Computed values

monoclinic GeSi2As3 (C2/m, No. 12) by HSE06 → calculated energy gap 1.25 eV
trigonal LiSr3Os2O9 (P-3m1, No. 164) by r²SCAN → shortest Os–O bond length 1.87 Å, shortest Li–O bond length 2.05 Å, shortest Sr–O bond length 2.72 Å